Computed values

Formula & System & Theory & Remark & Result \\
\hline
disordered RuO$_2$ adlayer on Ru(0001) with surface OH coverage of 3.8 per nm² (model of native RuOx on Ru) & reaction O-H* + HfCl4 → O-HfCl3* + HCl at a full inhibitor layer of acetylacetone (enol) (bound by Hacac + OH* → C5H7O2* + H2O; 2.5 per nm²), less one molecule per cell,, 10 Pa gas pressure, 1.57 nm² cell & transition-state theory on optB88-vdW//r²SCAN+rVV10 & not checked against measurements; an unconfirmed saddle; its electronic state is in doubt; one patch of a glass that a learned potential made; with estimated vibrations & Arrhenius activation energy at 250 °C, relative to the adsorbed state 0.14 eV; log10[k(250 °C)/s⁻¹] for the adsorbed precursor state reacting 11.8; log10 of the reaction probability at 250 °C 0.0 \\
clean (110) facet of W & reaction Hf(MeCp)2Me(OMe) → C14H19HfO* + H* (by C-H scission; Hf(MeCp)2Me(OMe) = methoxo(methyl)bis(methylcyclopentadienyl)hafnium) at a full inhibitor layer of pyridine (bound by pyridine → C5H4N* + ½ H2; 4.7 per nm²), 10 Pa gas pressure, 1.48 nm² cell & transition-state theory on rev-vdW-DF2//r²SCAN+rVV10 & not checked against measurements; the inhibitors move aside, over an unknown barrier; with estimated vibrations & Arrhenius activation energy at 250 °C, relative to the adsorbed state 2.47 eV; log10[k(250 °C)/s⁻¹] for the adsorbed precursor state reacting -13.1; log10 of the reaction probability at 250 °C -27.2 \\
a-SiO$_2$ slab with 4.1 surface OH per nm² & reaction O-H* + HfCp2Me2 → O-Hf(C5H5)2Me* + CH4 (HfCp2Me2 = bis(cyclopentadienyl)dimethylhafnium) at a full inhibitor layer of bis(dimethylamino)dimethylsilane (bound by SiMe2(NMe2)2 + H* → SiC4H12N* + C2H7N; 2.1 per nm²), less one molecule per cell,, 10 Pa gas pressure, 1.45 nm² cell & transition-state theory on optB88-vdW//r²SCAN+rVV10 & not checked against measurements; one patch of a glass that a learned potential made; the reference layer relaxed to a lower form; the slab has a lower form; with estimated vibrations & Arrhenius activation energy at 250 °C, relative to the adsorbed state 0.77 eV; log10[k(250 °C)/s⁻¹] for the adsorbed precursor state reacting 4.9; common logarithm of the rate coefficient for the reverse process (per second) at 250 °C -10.2; k$_B$ T² d ln k$_{des}$/dT for the gaseous product at 250 °C 0.08 eV; log10 of the desorption rate constant of the gaseous product in s⁻¹ at 250 °C 11.8; log10 of the reaction probability at 250 °C -3.4 \\
clean (100) surface of TiN & reaction MoCl5 → MoCl4* + Cl* at a full inhibitor layer of butyltrihydroxysilane (bound by Si(nBu)(OH)3 → SiC4H11O3* + ½ H2; 5.6 per nm²), less one molecule per cell,, 10 Pa gas pressure, 1.78 nm² cell & transition-state theory on r²SCAN+rVV10 & not checked against measurements; an unconfirmed saddle; the adsorbed precursor is ionized, so this holds only at about one per cell; with estimated vibrations & Arrhenius activation energy at 400 °C, relative to the adsorbed state 0.19 eV; base-10 logarithm of the Arrhenius A factor for reaction from the adsorbed precursor state in s⁻¹ at 400 °C 10.8; log10[k(400 °C)/s⁻¹] for the adsorbed precursor state reacting 9.3; log10 of the forward rate per site in s⁻¹ at 400 °C, ignoring the reverse reaction 4.1 \\
amorphous Si$_3$N$_4$ with surface densities of 4.3 NH$_2$ and 4.3 NH per nm² & reaction NH2* + Si(OH)(OtBu)3 → C12H27O4Si* + NH3 (Si(OH)(OtBu)3 = tris(tert-butoxy)(hydroxy)silane), 10 Pa gas pressure, 1.16 nm² cell & transition-state theory on r²SCAN+rVV10 & this method missed its lab check on sticking probabilities; a lower path may exist; crowded by its periodic images; its edge-sharing tetrahedra may be unusually reactive; one patch of a glass that a learned potential made; the slab has a lower form; with estimated vibrations & Arrhenius activation energy at 250 °C, relative to the adsorbed state 1.20 eV; base-10 logarithm of the Arrhenius A factor for reaction from the adsorbed precursor state in s⁻¹ at 250 °C 11.1; log10[k(250 °C)/s⁻¹] for the adsorbed precursor state reacting -0.5; common logarithm of the rate coefficient for the reverse process (per second) at 250 °C 0.6; log10 of the reaction probability at 250 °C -7.1 \\
Si$_{0.5}$Ge$_{0.5}$(100)-p(2×2) (bare surface, buckled dimers) & reaction SiH4 → SiH3* + H*, 10 Pa gas pressure, 1.22 nm² cell & transition-state theory on rev-vdW-DF2//r²SCAN+rVV10 & this method missed its lab check on sticking probabilities; a lower path may exist; one random arrangement of the alloy & Arrhenius activation energy at 250 °C, relative to the adsorbed state 0.45 eV; log10[k(250 °C)/s⁻¹] for the adsorbed precursor state reacting 7.8; common logarithm of the rate coefficient for the reverse process (per second) at 250 °C -3.8; log10 of the reaction probability at 250 °C -4.6 \\
clean (0001) facet of Ru & reaction HfCl4 → HfCl3* + Cl* at a full inhibitor layer of N,N-dimethylaniline (bound by PhNMe2 → C8H10N* + ½ H2; 1.9 per nm²), 10 Pa gas pressure, 1.57 nm² cell & transition-state theory on rev-vdW-DF2//r²SCAN+rVV10 & not checked against measurements; from a constrained structure, not a true saddle; the inhibitors move aside, over an unknown barrier; the top may be a constrained point on the way into the layer; with estimated vibrations & Arrhenius activation energy at 250 °C, relative to the adsorbed state 1.59 eV; log10[k(250 °C)/s⁻¹] for the adsorbed precursor state reacting -2.3; common logarithm of the rate coefficient for the reverse process (per second) at 250 °C 5.5; log10 of the forward rate per site in s⁻¹ at 250 °C, ignoring the reverse reaction -10.8 \\
amorphous TiO2 with 4.1 OH per nm² & reaction O-H* + Ru(EtCp)2 → O-Ru(EtCp)* + EtCpH (Ru(EtCp)2 = bis(ethylcyclopentadienyl)ruthenium) at a full inhibitor layer of acetylacetone (enol) (bound by Hacac + OH* → C5H7O2* + H2O; 2.0 per nm²), 1.46 nm² cell, gas at 10 Pa & transition-state theory on HSE06-D3(BJ)//r²SCAN+rVV10 & not checked against measurements; from a constrained structure, not a true saddle; one patch of a glass that a learned potential made; with estimated vibrations & Arrhenius activation energy at 250 °C, relative to the adsorbed state 3.33 eV; log10[k(250 °C)/s⁻¹] for the adsorbed precursor state reacting -19.4; common logarithm of the rate coefficient for the reverse process (per second) at 250 °C 2.9; log10 of the reaction probability at 250 °C -26.3 \\
clean (111) facet of Cu & reaction Ru(tmm)(CO)3 → Ru(CO)3* + tmm* (Ru(tmm)(CO)3 = tricarbonyl(trimethylenemethane)ruthenium) at a full inhibitor layer of benzenethiol (bound by PhSH → C6H5S* + ½ H2; 5.4 per nm²), less one molecule per cell,, 10 Pa gas pressure, 1.48 nm² cell & transition-state theory on rev-vdW-DF2//r²SCAN+rVV10 & not checked against measurements; a lower path may exist; from a constrained structure, not a true saddle; includes a rearrangement of the surface; the inhibitors move aside, over an unknown barrier; the top may be a constrained point on the way into the layer; with estimated vibrations & Arrhenius activation energy at 250 °C, relative to the adsorbed state 4.32 eV; log10[k(250 °C)/s⁻¹] for the adsorbed precursor state reacting -28.6; log10 of the reaction probability at 250 °C -43.8 \\
H/Si(110) (1 H on each first-layer Si) & reaction aniline → NHPh* + H* (by N-H scission, opening one of the surface's Si-Si bonds), 10 Pa gas pressure, 1.25 nm² cell & transition-state theory on r²SCAN+rVV10 & this method missed its lab check on sticking probabilities & Arrhenius activation energy at 250 °C, relative to the adsorbed state 1.46 eV; base-10 logarithm of the Arrhenius A factor for reaction from the adsorbed precursor state in s⁻¹ at 250 °C 11.5; log10[k(250 °C)/s⁻¹] for the adsorbed precursor state reacting -2.6; common logarithm of the rate coefficient for the reverse process (per second) at 250 °C 1.4; log10 of the forward rate per site in s⁻¹ at 250 °C, ignoring the reverse reaction -11.1 \\
bare Mo(110) & reaction Mo(NMe2)4 → Mo(NMe2)3* + NMe2* (Mo(NMe2)4 = tetrakis(dimethylamido)molybdenum) at a full inhibitor layer of acetic acid (bound by AcOH → C2H3O* + O* + ½ H2; 3.9 per nm²), less one molecule per cell,, 1.54 nm² cell, gas at 10 Pa & transition-state theory on optB88-vdW//r²SCAN+rVV10 & not checked against measurements; each molecule is taken to wait as the bound ion; its electronic state is in doubt; the adsorbed precursor is ionized, so this holds only at about one per cell; with estimated vibrations & Arrhenius activation energy at 250 °C, relative to the adsorbed state 0.34 eV; log10[k(250 °C)/s⁻¹] for the adsorbed precursor state reacting 6.2; log10 of the forward rate per site in s⁻¹ at 250 °C, ignoring the reverse reaction 4.1 \\
Cu$_2$O(100) with 5.6 bridging OH/nm² (model of native copper oxide) & reaction [C2H5O]* + Ru(EtCp)2 → EtCp* + [C2H5O]Ru(EtCp) (Ru(EtCp)2 = bis(ethylcyclopentadienyl)ruthenium) at a full inhibitor layer of ethanol (bound by EtOH + OH* → C2H5O* + H2O; 5.6 per nm²), 10 Pa gas pressure, 1.43 nm² cell & transition-state theory on rev-vdW-DF2//r²SCAN+rVV10 & not checked against measurements; from a constrained structure, not a true saddle; with estimated vibrations & Arrhenius activation energy at 250 °C, relative to the adsorbed state 5.77 eV; log10[k(250 °C)/s⁻¹] for the adsorbed precursor state reacting -41.6; log10 of the reaction probability at 250 °C -56.2 \\
a-HfO$_2$ slab with 6.7 surface OH per nm² & reaction O-H* + HfCp(NMe2)3 → O-Hf(C5H5)(NMe2)2* + HNMe2 (HfCp(NMe2)3 = (cyclopentadienyl)tris(dimethylamido)hafnium) at a full inhibitor layer of butyl(dimethylamino)dimethylsilane (bound by SiMe2(nBu)(NMe2) + H* → SiC6H15* + C2H7N; 2.5 per nm²), less one molecule per cell,, 10 Pa gas pressure, 1.19 nm² cell & transition-state theory on HSE06-D3(BJ)//r²SCAN+rVV10 & not checked against measurements; one patch of a glass that a learned potential made; with estimated vibrations & Arrhenius activation energy at 250 °C, relative to the adsorbed state 0.99 eV; log10[k(250 °C)/s⁻¹] for the adsorbed precursor state reacting -0.2; common logarithm of the rate coefficient for the reverse process (per second) at 250 °C 8.6; log10 of the reaction probability at 250 °C -10.5 \\
a-Al$_2$O$_3$ with 7.2 F/nm² & reaction F* + SiMe3(NMe2) → NMe2* + SiMe3F (SiMe3(NMe2) = (dimethylamino)trimethylsilane), 10 Pa gas pressure, 1.11 nm² cell & transition-state theory on HSE06-D3(BJ)//r²SCAN+rVV10 & r2SCAN+rVV10 missed its lab check on sticking probabilities; one patch of a glass that a learned potential made; other bonds change too; the slab has a lower form & Arrhenius activation energy at 250 °C, relative to the adsorbed state 1.86 eV; log10[k(250 °C)/s⁻¹] for the adsorbed precursor state reacting -4.6; common logarithm of the rate coefficient for the reverse process (per second) at 250 °C 6.9; log10 of the reaction probability at 250 °C -7.5 \\
wurtzite-type CoO(0001) surface with a bridging OH coverage of 5.7 nm⁻² (model of the native oxide of Co) & reaction [C5H7O2]* + HfCl4 → Cl* + [C5H7O2]HfCl3* at a full inhibitor layer of acetylacetone (enol) (bound by Hacac + OH* → C5H7O2* + H2O; 2.8 per nm²), 10 Pa gas pressure, 1.40 nm² cell & transition-state theory on r²SCAN+rVV10 & not checked against measurements; from a constrained structure, not a true saddle; with estimated vibrations & Arrhenius activation energy at 250 °C, relative to the adsorbed state 0.56 eV; base-10 logarithm of the Arrhenius A factor for reaction from the adsorbed precursor state in s⁻¹ at 250 °C 13.1; log10[k(250 °C)/s⁻¹] for the adsorbed precursor state reacting 7.7; log10 of the reaction probability at 250 °C 0.0 \\
hydroxylated hexagonal La2O3(0001), with 10.0 OH per nm² & reaction O-H* + SiMe3(NMe2) → O-SiMe3* + HNMe2 (SiMe3(NMe2) = (dimethylamino)trimethylsilane), 1.20 nm² cell, gas at 10 Pa & transition-state theory on rev-vdW-DF2//r²SCAN+rVV10 & this method missed its lab check on sticking probabilities; the slab has a lower form; the surface has many forms, and lower ones may exist & Arrhenius activation energy at 250 °C, relative to the adsorbed state 1.01 eV; log10[k(250 °C)/s⁻¹] for the adsorbed precursor state reacting 0.9; common logarithm of the rate coefficient for the reverse process (per second) at 250 °C -8.3; log10 of the reaction probability at 250 °C -11.7 \\
a-Si$_2$N$_2$O with NH$_2$, OH and NH surface densities of 1.7, 3.4 and 3.4 nm⁻² & reaction Mo(CO)6 → Mo(CO)5* + CO, 10 Pa gas pressure, 1.18 nm² cell & transition-state theory on HSE06-D3(BJ)//r²SCAN+rVV10 & r2SCAN+rVV10 missed its lab check on sticking probabilities; its edge-sharing tetrahedra may be unusually reactive; one patch of a glass that a learned potential made; the slab has a lower form & Arrhenius activation energy at 250 °C, relative to the adsorbed state 1.21 eV; log10[k(250 °C)/s⁻¹] for the adsorbed precursor state reacting 1.5; common logarithm of the rate coefficient for the reverse process (per second) at 250 °C 8.0; log10 of the reaction probability at 250 °C -9.7 \\
W native oxide, modeled as a-WO$_3$ with 4.1 OH/nm² & reaction O-H* + Hf(MeCp)2Me2 → O-Hf(MeCp)2Me* + CH4 (Hf(MeCp)2Me2 = dimethylbis(methylcyclopentadienyl)hafnium), 10 Pa gas pressure, 1.46 nm² cell & transition-state theory on r²SCAN+rVV10 & this method missed its lab check on sticking probabilities; one patch of a glass that a learned potential made & Arrhenius activation energy at 250 °C, relative to the adsorbed state 0.19 eV; base-10 logarithm of the Arrhenius A factor for reaction from the adsorbed precursor state in s⁻¹ at 250 °C 11.9; log10[k(250 °C)/s⁻¹] for the adsorbed precursor state reacting 10.0; common logarithm of the rate coefficient for the reverse process (per second) at 250 °C -9.1; log10 of the reaction probability at 250 °C -0.1 \\
hydroxylated m-ZrO$_2$(-111) with 4.5 bridging OH/nm² & reaction Ru(tmm)(CO)3 → Ru(tmm)(CO)2* + CO (Ru(tmm)(CO)3 = tricarbonyl(trimethylenemethane)ruthenium) at a full inhibitor layer of butanal (bound by butanal + H* → C4H9O*; 3.0 per nm²), less one molecule per cell,, 10 Pa gas pressure, 1.33 nm² cell & transition-state theory on rev-vdW-DF2//r²SCAN+rVV10 & not checked against measurements; with estimated vibrations & Arrhenius activation energy at 250 °C, relative to the adsorbed state 1.91 eV; log10[k(250 °C)/s⁻¹] for the adsorbed precursor state reacting -5.3; common logarithm of the rate coefficient for the reverse process (per second) at 250 °C 11.3; log10 of the reaction probability at 250 °C -16.5 \\